[DFT-LDA] ordered Mg0.5Zn0.5Hf1.25Zr0.75 (space group Imm2, No. 44) (remark: doubtful: it includes the strain energy of another functional's geometry): mixing enthalpy with respect to P4/mmm MgZr4Zn and P4/mmm MgHf4Zn = 12.06 meV per atom